[r2SCAN+rVV10] BiTa14W2 (I4/mmm, No. 139), NM calculation: density ρ = 16.92 g/cc, atomization energy per atom = 7.95 eV atom⁻¹, electronic density of states at the Fermi level N(EF) = 0.911 per eV per atom